{"formula": "the aqueous oxidation of the Si-H bond of Si(SiH3)(OH)2-H (a cluster model of silicon) by peracetic acid", "case": "3 further explicit waters, etchant at 1 mol/L, multistep oxidation", "xc": "r2SCAN-D4/SMD//B3LYP-D4", "remark": "this method missed its lab check", "overall free-energy barrier ΔG‡ (25 °C, largest climb from the reactants or any earlier minimum) [kJ/mol]": 53.3, "log10(k_Eyring/s⁻¹) per bond at 25 °C with 1 mol/L etchant": 3.4}
{"formula": "H3O⁺-assisted cleavage of the Si–N bond of Si(NH2)3-N(SiH3)2 (a Si3N4 model cluster) by HF in water", "case": "3 further explicit waters, etchant at 1 mol/L, its parts already together, associative path", "xc": "ωB97M-V/C-PCM//B3LYP-D4", "remark": "this method missed its lab check; probably overstates the barrier, as another protonated group would leave first; ωB97M-V's Si-N barriers are far below those from measured etch rates", "overall free-energy barrier ΔG‡ (25 °C, largest climb from the reactants or any earlier minimum) [kJ/mol]": 92.7, "log10 of the per-bond transition state theory rate in s⁻¹ at 25 °C with 1 M preformed etchant complex": -3.4}
{"formula": "aqueous GeH2(SiH3)-SiH3 + OH⁻ reaction (Ge–Si cleavage, SiGe cluster model)", "case": "3 further explicit waters, etchant at 1 mol/L, direct path with no adduct", "xc": "r2SCAN-D4/SMD//B3LYP-D4", "remark": "this method missed its lab check; ωB97M-V's barriers for Ge and SiGe are far above those from measured etch rates", "overall free-energy barrier ΔG‡ (25 °C, largest climb from the reactants or any earlier minimum) [kJ/mol]": 127.5, "log10(k_Eyring/s⁻¹) per bond at 25 °C with 1 mol/L etchant": -9.5}
{"formula": "the aqueous cleavage of the Hf-N bond of Hf(NH2)3-NHHf(NH2)3 (a cluster model of a nitrogen-rich nitride of Hf) by H3PO4", "case": "3 further explicit waters, etchant at 1 mol/L, a path on which the metal first binds the new group", "xc": "ωB97M-V/C-PCM//B3LYP-D4", "remark": "this method missed its lab check; another path, with a much lower barrier, may be taken instead; the metal has fewer neighbors than in many solids, so may react far more easily than its film; the metal may hold too few waters; ωB97M-V's barriers on metals are below measured ones; forms with a further bridge, which can be much lower, were left out", "overall free-energy barrier ΔG‡ (25 °C, largest climb from the reactants or any earlier minimum) [kJ/mol]": 70.6, "log10(k_Eyring/s⁻¹) per bond at 25 °C with 1 mol/L etchant": 0.4}
{"formula": "the aqueous cleavage of the Si-Si bond of Si(OH)2-Si on an edge of a ten-atom cage cut from silicon and capped with H, as on a (100) face (a cluster model of silicon) by HF", "case": "3 further explicit waters, etchant at 1 mol/L, associative path", "xc": "ωB97M-V/C-PCM//B3LYP-D4", "remark": "this method missed its lab check; the vibrations don't confirm a saddle", "overall free-energy barrier ΔG‡ (25 °C, largest climb from the reactants or any earlier minimum) [kJ/mol]": 71.0, "log10(k_Eyring/s⁻¹) per bond at 25 °C with 1 mol/L etchant": 0.4}
{"formula": "the aqueous cleavage of the Si-O bond of Si(OSiH3)3-OH (a cluster model of SiO2) by HF with acetic acid", "case": "3 further explicit waters, etchant at 1 mol/L, its parts already together, associative path", "xc": "LC-ωPBE-D3(BJ)/SMD//B3LYP-D4", "remark": "this method missed its lab check", "overall free-energy barrier ΔG‡ (25 °C, largest climb from the reactants or any earlier minimum) [kJ/mol]": 57.8, "log10 of the per-bond transition state theory rate in s⁻¹ at 25 °C with 1 M preformed etchant complex": 2.7}
{"formula": "aqueous cleavage of the Si-O bond of Si(OH)3-OH by NH2OH (by its O)", "case": "3 further explicit waters, etchant at 1 mol/L, associative path", "xc": "LC-ωPBE-D3(BJ)/SMD//B3LYP-D4", "remark": "this method missed its lab check", "overall free-energy barrier ΔG‡ (25 °C, largest climb from the reactants or any earlier minimum) [kJ/mol]": 75.2, "log10(k_Eyring/s⁻¹) per bond at 25 °C with 1 mol/L etchant": -0.4}
{"formula": "H3O⁺-mediated Si–C bond hydrolysis in SiF3–CH3 (low-k SiCOH cluster model) in aqueous solution", "case": "3 further explicit waters, etchant at 1 mol/L, associative path", "xc": "DLPNO-CCSD(T)/CBS//B3LYP-D4 plus ωB97M-V/SMD solvation", "remark": "this method missed its lab check; probably too high, as the hydronium must stay beside the bond", "overall free-energy barrier ΔG‡ (25 °C, largest climb from the reactants or any earlier minimum) [kJ/mol]": 198.6, "log10(k_Eyring/s⁻¹) per bond at 25 °C with 1 mol/L etchant": -22.0}
{"formula": "hydrolysis of the Si–O bond of Si(CH3)2(OH)-OSiH3 (a low-k organosilicate cluster model) in aqueous solution", "case": "3 further explicit waters, in pure water, associative path", "xc": "PBE0-D3(BJ)/SMD//B3LYP-D4", "remark": "this method missed its lab check", "overall free-energy barrier ΔG‡ (25 °C, largest climb from the reactants or any earlier minimum) [kJ/mol]": 124.5, "log₁₀(k_TST/s⁻¹) per bond (pure H₂O, 25 °C)": -9.0}
{"formula": "aqueous cleavage of the B-O bond of B(OH)2-OSi(OH)3 (a cluster model of borosilicate glass) by NH2OH (by its O)", "case": "3 further explicit waters, etchant at 1 mol/L, an alternative to the lowest path found, associative path", "xc": "ωB97M-V/SMD//B3LYP-D4", "remark": "this method missed its lab check", "overall free-energy barrier ΔG‡ (25 °C, largest climb from the reactants or any earlier minimum) [kJ/mol]": 59.2}
{"formula": "aqueous cleavage of the Si-O bond of Si(CH3)-O at a corner of the cage Si4O6, whose other corners bear H (a cluster model of a low-k organosilicate) by water (helped by H3PO4)", "case": "3 further explicit waters, etchant at 1 mol/L, an alternative to the lowest path found, associative path", "xc": "PBE0-D3(BJ)/SMD//B3LYP-D4", "remark": "this method missed its lab check", "overall free-energy barrier ΔG‡ (25 °C, largest climb from the reactants or any earlier minimum) [kJ/mol]": 73.1}
{"formula": "Si–N bond cleavage in the silicon oxynitride cluster model Si(NHSiH3)(OSiH3)(OH)-NHSiH3 by HF2⁻ in aqueous solution", "case": "3 further explicit waters, etchant at 1 mol/L, associative path", "xc": "ωB97M-V/C-PCM//B3LYP-D4", "remark": "this method missed its lab check; ωB97M-V's Si-N barriers are far below those from measured etch rates", "overall free-energy barrier ΔG‡ (25 °C, largest climb from the reactants or any earlier minimum) [kJ/mol]": 50.3, "log10(k_Eyring/s⁻¹) per bond at 25 °C with 1 mol/L etchant": 4.0}
{"formula": "Ge–Ge bond cleavage in the SiGe cluster model Ge(SiH3)2(OH)-GeH3 by HF2⁻ in aqueous solution", "case": "3 further explicit waters, etchant at 1 mol/L, an alternative to the lowest path found, direct path with no adduct", "xc": "LC-ωPBE-D3(BJ)/SMD//B3LYP-D4", "remark": "this method missed its lab check; ωB97M-V's barriers for Ge and SiGe are far above those from measured etch rates", "overall free-energy barrier ΔG‡ (25 °C, largest climb from the reactants or any earlier minimum) [kJ/mol]": 172.6}
{"formula": "aqueous Ti-O scission with Cl⁻ as the etching species (Ti(OH)3-OTi(OH)3 cluster for TiO2)", "case": "3 further explicit waters, etchant at 1 mol/L, a path on which the metal first binds the new group", "xc": "ωB97M-V/SMD//B3LYP-D4", "remark": "this method missed its lab check; the metal has fewer neighbors than in many solids, so may react far more easily than its film; the metal may hold too few waters; ωB97M-V's barriers on metals are below measured ones; forms with a further bridge, which can be much lower, were left out", "overall free-energy barrier ΔG‡ (25 °C, largest climb from the reactants or any earlier minimum) [kJ/mol]": 56.7, "log10(k_Eyring/s⁻¹) per bond at 25 °C with 1 mol/L etchant": 2.9}
{"formula": "aqueous cleavage of the Si-O bond of SiH2(OSiH3)-OSiH3 (a cluster model of hydrogen silsesquioxane) by acid hydrolysis with H3O⁺", "case": "3 further explicit waters, etchant at 1 mol/L, associative path", "xc": "r2SCAN-D4/SMD//B3LYP-D4", "remark": "this method missed its lab check; probably too high, as the hydronium must stay beside the bond", "overall free-energy barrier ΔG‡ (25 °C, largest climb from the reactants or any earlier minimum) [kJ/mol]": 77.3, "log10(k_Eyring/s⁻¹) per bond at 25 °C with 1 mol/L etchant": -0.8}
{"formula": "aqueous GeCl3-OGeH3 + HF2⁻ reaction (Ge–O cleavage, GeO2 cluster model)", "case": "3 further explicit waters, etchant at 1 mol/L, an alternative to the lowest path found, associative path", "xc": "r2SCAN-D4/SMD//B3LYP-D4", "remark": "this method missed its lab check; rough, as a constrained structure stands in for a saddle", "overall free-energy barrier ΔG‡ (25 °C, largest climb from the reactants or any earlier minimum) [kJ/mol]": 41.8}
{"formula": "aqueous cleavage of the Si-B bond of Si(OH)3-BH3⁻ (a cluster model of boron-doped silicon) by water", "case": "3 further explicit waters, in pure water, direct path with no adduct", "xc": "PBE0-D3(BJ)/SMD//B3LYP-D4", "remark": "this method missed its lab check", "overall free-energy barrier ΔG‡ (25 °C, largest climb from the reactants or any earlier minimum) [kJ/mol]": 124.5, "log₁₀(k_TST/s⁻¹) per bond (pure H₂O, 25 °C)": -9.0}
{"formula": "aqueous-phase H3O⁺-promoted hydrolysis of the Si–O linkage in a Si(NHSiH3)2(OH)-OSiH3 cluster representing silicon oxynitride", "case": "3 further explicit waters, etchant at 1 mol/L, associative path", "xc": "PBE0-D3(BJ)/SMD//B3LYP-D4", "remark": "this method missed its lab check", "overall free-energy barrier ΔG‡ (25 °C, largest climb from the reactants or any earlier minimum) [kJ/mol]": 65.8, "log10(k_Eyring/s⁻¹) per bond at 25 °C with 1 mol/L etchant": 1.3}
{"formula": "H2SO4-assisted Si(NH2)3-NH2 + H2O reaction (aqueous Si–N cleavage, silicon nitride cluster model)", "case": "3 further explicit waters, etchant at 1 mol/L, its parts already together, associative path", "xc": "r2SCAN-D4/SMD//B3LYP-D4", "remark": "this method missed its lab check; ωB97M-V's Si-N barriers are far below those from measured etch rates", "Gibbs free energy barrier at 25 °C (largest rise from the reactants or any preceding minimum, including off-path minima) [kJ/mol]": 45.6, "log10 of the per-bond transition state theory rate in s⁻¹ at 25 °C with 1 M preformed etchant complex": 4.8}
{"formula": "aqueous SiF3-OSiF3 + OH⁻ reaction (Si–O cleavage, SiO2 cluster model)", "case": "3 further explicit waters, etchant at 1 mol/L, associative path", "xc": "ωB97M-V/C-PCM//B3LYP-D4", "remark": "this method missed its lab check", "overall free-energy barrier ΔG‡ (25 °C, largest climb from the reactants or any earlier minimum) [kJ/mol]": 49.9, "log10(k_Eyring/s⁻¹) per bond at 25 °C with 1 mol/L etchant": 4.1}
{"formula": "aqueous Ga(OH)2(H2O)-SbH2 + OH⁻ reaction (Ga–Sb cleavage, GaSb cluster model)", "case": "3 further explicit waters, etchant at 1 mol/L, hydrolysis", "xc": "ωB97M-V/SMD//B3LYP-D4", "remark": "this method missed its lab check; the metal has fewer neighbors than in many solids, so may react far more easily than its film; the metal may hold too few waters; ωB97M-V's barriers on metals are below measured ones", "overall free-energy barrier ΔG‡ (25 °C, largest climb from the reactants or any earlier minimum) [kJ/mol]": 76.0, "log10(k_Eyring/s⁻¹) per bond at 25 °C with 1 mol/L etchant": -0.5}
{"formula": "Ge(OH)3-NHGe(OH)3 + HF/H3O⁺ reaction (aq, Ge–N cleavage, cluster model of oxidized Ge nitride surface)", "case": "3 further explicit waters, etchant at 1 mol/L, its parts already together, associative path", "xc": "PBE0-D3(BJ)/SMD//B3LYP-D4", "remark": "this method missed its lab check", "overall free-energy barrier ΔG‡ (25 °C, largest climb from the reactants or any earlier minimum) [kJ/mol]": 30.8, "log10 of the per-bond transition state theory rate in s⁻¹ at 25 °C with 1 M preformed etchant complex": 7.4}
{"formula": "the aqueous cleavage of the Si-N bond of Si(OSiH3)3-NHSiH3 (a cluster model of silicon oxynitride) by water (helped by H3PO4)", "case": "3 further explicit waters, etchant at 1 mol/L, associative path", "xc": "ωB97M-V/C-PCM//B3LYP-D4", "remark": "this method missed its lab check; ωB97M-V's Si-N barriers are far below those from measured etch rates", "overall free-energy barrier ΔG‡ (25 °C, largest climb from the reactants or any earlier minimum) [kJ/mol]": 67.8, "log10(k_Eyring/s⁻¹) per bond at 25 °C with 1 mol/L etchant": 0.9}
{"formula": "the aqueous cleavage of the Si-O bond of Si(OH)3-OPO(OH)2 (a cluster model of phosphosilicate glass) by water", "case": "3 further explicit waters, in pure water, associative path", "xc": "ωB97M-V/SMD//B3LYP-D4", "remark": "this method missed its lab check", "overall free-energy barrier ΔG‡ (25 °C, largest climb from the reactants or any earlier minimum) [kJ/mol]": 46.7, "log₁₀(k_TST/s⁻¹) per bond (pure H₂O, 25 °C)": 4.6}
{"formula": "H3PO4-assisted hydrolysis of the Si–N bond of Si(OH)2-NH in the Si(OH)2NH(SiH2NH)3 ring (a silicon nitride cluster model) in aqueous solution", "case": "3 further explicit waters, etchant at 1 mol/L, associative path", "xc": "r2SCAN-D4/SMD//B3LYP-D4", "remark": "this method missed its lab check; ωB97M-V's Si-N barriers are far below those from measured etch rates", "overall free-energy barrier ΔG‡ (25 °C, largest climb from the reactants or any earlier minimum) [kJ/mol]": 46.5, "log10(k_Eyring/s⁻¹) per bond at 25 °C with 1 mol/L etchant": 4.6}
{"formula": "aqueous cleavage of the Si-N bond of Si(NH2)2F-NHSiH3 (a cluster model of silicon nitride) by acetic acid", "case": "3 further explicit waters, etchant at 1 mol/L, an alternative to the lowest path found, associative path", "xc": "ωB97M-V/SMD//B3LYP-D4", "remark": "this method missed its lab check; ωB97M-V's Si-N barriers are far below those from measured etch rates", "overall free-energy barrier ΔG‡ (25 °C, largest climb from the reactants or any earlier minimum) [kJ/mol]": 48.3}
{"formula": "In(OH)2(H2O)-AsH2 + Br2 reaction in water (In–As bond oxidation, cluster model of InAs)", "case": "3 further explicit waters, etchant at 1 mol/L, an alternative to the lowest path found, multistep oxidation", "xc": "r2SCAN-D4/SMD//B3LYP-D4", "remark": "this method missed its lab check; rough, as a constrained structure stands in for a saddle; the metal has fewer neighbors than in many solids, so may react far more easily than its film; the metal may hold too few waters; ωB97M-V's barriers on metals are below measured ones", "overall free-energy barrier ΔG‡ (25 °C, largest climb from the reactants or any earlier minimum) [kJ/mol]": 25.7}
{"formula": "Ge-N cleavage by F⁻(aq) in Ge(OH)3-NH2 (oxidized Ge nitride surface, cluster model)", "case": "3 further explicit waters, etchant at 1 mol/L, associative path", "xc": "r2SCAN-D4/SMD//B3LYP-D4", "remark": "this method missed its lab check", "overall free-energy barrier ΔG‡ (25 °C, largest climb from the reactants or any earlier minimum) [kJ/mol]": 23.8, "log10(k_Eyring/s⁻¹) per bond at 25 °C with 1 mol/L etchant": 8.6}
{"formula": "the aqueous cleavage of the In-O bond of In(OH)2(H2O)-OIn(OH)2(H2O) (a cluster model of In2O3) by OH⁻", "case": "3 further explicit waters, etchant at 1 mol/L, hydrolysis", "xc": "LC-ωPBE-D3(BJ)/SMD//B3LYP-D4", "remark": "this method missed its lab check; the metal has fewer neighbors than in many solids, so may react far more easily than its film; the metal may hold too few waters; ωB97M-V's barriers on metals are below measured ones; forms with a further bridge, which can be much lower, were left out", "overall free-energy barrier ΔG‡ (25 °C, largest climb from the reactants or any earlier minimum) [kJ/mol]": 22.4, "log10(k_Eyring/s⁻¹) per bond at 25 °C with 1 mol/L etchant": 8.9}
{"formula": "NH3-mediated Si–O bond hydrolysis in Si(OH)F2–OSiH3 (SiO2 cluster model) in water", "case": "3 further explicit waters, etchant at 1 mol/L, an alternative to the lowest path found, associative path", "xc": "ωB97M-V/SMD//B3LYP-D4", "remark": "this method missed its lab check", "overall free-energy barrier ΔG‡ (25 °C, largest climb from the reactants or any earlier minimum) [kJ/mol]": 66.4}
{"formula": "aqueous cleavage of the Si-Si bond of SiH-Si at a corner of a ten-atom cage cut from silicon and capped with H, as on a (111) face (a cluster model of silicon) by F⁻", "case": "3 further explicit waters, etchant at 1 mol/L, an alternative to the lowest path found, associative path", "xc": "r2SCAN-D4/SMD//B3LYP-D4", "remark": "this method missed its lab check; rough, as a constrained structure stands in for a saddle", "overall free-energy barrier ΔG‡ (25 °C, largest climb from the reactants or any earlier minimum) [kJ/mol]": 109.5}
{"formula": "Si–O bond cleavage in Si(OH)3-OSi(OH)3 (SiO2 cluster model) by HF with H3PO4 in aqueous solution", "case": "3 further explicit waters, etchant at 1 mol/L, its parts already together, associative path", "xc": "r2SCAN-D4/SMD//B3LYP-D4", "remark": "this method missed its lab check", "overall free-energy barrier ΔG‡ (25 °C, largest climb from the reactants or any earlier minimum) [kJ/mol]": 47.2, "log10 of the per-bond transition state theory rate in s⁻¹ at 25 °C with 1 M preformed etchant complex": 4.5}